DFT results

hybrid DFT (HSE06) run on Rb5Cl4I [I4/mmm], (100) surface, 9.6 Å film finished: ionization potential = 5.34 eV
rVV10 run on Pt2SSe2Te [P21], 2D sheet, 1 layer (remark: doubtful) finished: ionization potential = 5.70 eV
rev-vdW-DF2 run on HgSe [Pnma], sheet, 3 layers finished: ionization potential = 5.20 eV [measured: HgSe (F-43m): ionisation energy = 5.8 eV (photoelectric threshold)]
hybrid DFT (HSE06) run on InSbSe3, neutral Se monovacancy (V_{Se}) (next to 3 In and 3 Sb) in a sheet, 20-atom cell finished: ionization potential = 5.44 eV
r²SCAN+D3(BJ) run on LiAlSi2O6 (001) surface [C2/c], 7.4 Å film finished: ionization potential = 6.47 eV
hybrid DFT (HSE06) run on SrAuP (001) surface [P213], 9.8 Å film finished: ionization potential = 4.04 eV
DFT (LDA) run on Hg3ZnS4, slab model of the (010) surface, about 8 Å thick (on the ordered crystal's own axes), with Te for the outermost S finished: ionization potential = 5.05 eV
HISS+SOC run on Sn4GeS5Se5 [Cm], 2D sheet, 2 layers (remark: doubtful) finished: ionization potential = 7.00 eV
HSEsol+SOC run on BaAl2S4 (100) surface [I422], 3.8 Å film finished: ionization potential = 6.53 eV
DFT-PBEsol run on Rb2K2BeAs2 (11-20) surface [R-3m], 14.2 Å film finished: ionization potential = 2.70 eV
DFT (r2SCAN) run on Ga2Al2NP3 (010) surface [Cm], 3.7 Å film finished: ionization potential = 6.11 eV
HISS+SOC run on Cu2InAlTe4 (100) surface [I-4], 12.2 Å film finished: ionization potential = 5.36 eV